Computed values

| Formula | Case | Functional | Remark | Result |
|---|---|---|---|---|
| bare rutile TiO2(110) | ordered monolayer of the sulfonic acid C12H26O3S (R-SO3H → RSO3* + H*, R = dodecyl, H* on a surface anion) | rev-vdW-DF2 | not checked against measurements; sensitive to the slab's thickness; a small difference, which magnifies errors | reaction energy ΔEr per molecule inserted into the monolayer (from 2.61 to 3.49 molecules/nm², negative if downhill) -2.3 eV |
| unmodified NiAl (110) surface | ordered monolayer of the alkyne C6H10 (R-C≡CH → RCC* + ½ H2, R = butyl) | r²SCAN+rVV10 on rev-vdW-DF2 geometries | not checked against measurements; a small difference, which magnifies errors | reaction energy ΔEr per molecule inserted into the monolayer (from 3.46 to 4.33 molecules/nm², negative if downhill) -2.2 eV |